Calculated properties

## LaTiO$_{3}$(001) slab [C2/m], 17.5 Å film
DFT (LDA) results
work function Φ: 2.8 eV